Within r²SCAN, BiMgTeO6 in P-31c is found to have a resistivity times mean free path along worst axis of 32.8 ×10⁻¹⁶ Ω m².